Simulation summary

- orthorhombic Pb₂₇Sn₈VTe₃₆ (Pmm2): r²SCAN+rVV10 mean atomic volume 33 Å^3/atom
- monoclinic Zn₁₇RhW₁₈N₃₆ (C2/m): DFT-HSE06 calculated bandgap energy 0.8 eV
- cubic Mn₂FeRh (F4̄3m): DFT-r2SCAN maximum local moment m_max 3.86 μ_B, μ_0M_s 0.62 T, spin polarization ratio at the Fermi energy (absolute value) 9 %, energy of the lowest non-ferromagnetic order relative to the ferromagnetic state -118 meV per magnetic atom
- α-potassium carbonate: DFT-HSE06 calculated bandgap energy 5.2 eV